Computed values

crystal; space group; lab value; method; remark; formation enthalpy [eV atom⁻¹]
trigonal W2Ti2S7Se; P3m1, #156; -; r²SCAN; doubtful: it includes the strain energy of another functional's geometry; -1.07
monoclinic Ba4SeS5; Cm, #8; -; r²SCAN+D3(BJ)-ATM; -; -1.94
monoclinic Li4SO3H4; Pm, #6; -; RPA@r²SCAN; -; -1.44
tetragonal Y2CuIn; P4/mmm, #123; -; r²SCAN; -; -0.44
Cd2GeS4; I-42m; -; PBEsol; -; -0.52
monoclinic CsRbK2Au2P2; Pm, #6; -; PBEsol; -; -0.46
Cs2Na2TiTe4; C222; -; TM; doubtful: it includes the strain energy of another functional's geometry; -0.95
orthorhombic SrAlZn2Ga; Imm2, #44; -; WC; -; -0.34
orthorhombic Pt3PdSi2; C222, #21; -; HSE06; -; -0.84
chalcopyrite zinc tin arsenide; -; formation enthalpy -58.6 kJ/mol; r²SCAN; -; -0.27
orthorhombic HfVB2; Amm2, #38; -; rSCAN; doubtful: it includes the strain energy of another functional's geometry; -0.78
orthorhombic La2Mn2O3Te2; Immm, #71; -; optB86b-vdW; doubtful: it includes the strain energy of another functional's geometry; -2.11